Simulation summary

MgZn5O6 [#12]; DFT-HSE06; cell length a 13.13 Å; b lattice parameter 3.017 Å; unit-cell parameter c 6.028 Å; crystal density 6.389 g/cc; average distance from each atom to its closest neighbor 2.123 Å; angle β between the conventional lattice vectors a and c 103.3 deg